A surface W atom (bonded to 10 W, and to O, C and Mo of the adsorbate; 0.1 Å above the adsorbate-free surface's top heavy atom) beside the adsorbed product of the step Mo(CO)6 → Mo(CO)5* + CO* on uncovered (110) face of tungsten (surface concentration Γ = 0.88 nm⁻²) was studied in PBEsol ΔSCF on r2SCAN+rVV10 geometries (remark: its lab check passed, but had no case like this; the product may have lower forms), where its binding energy Eb of the tungsten 4f7/2 level with respect to the Fermi energy after calibration to one experimental line equals 31.45 eV and its XPS chemical shift of W 4f7/2 from the substrate component equals 0.06 eV.